First-principles data

Crystal; Symmetry; Method; Result
IrS2; P42/mnm; SCAN; density of states within about 0.2 eV of the Fermi energy 0.803 states/eV per atom
WAlCN; P3m1; DFT (LDA); "density of states within about 0.2 eV of the Fermi energy 0.240 states/eV per atom; average v_F 3.948 10⁵ m/s"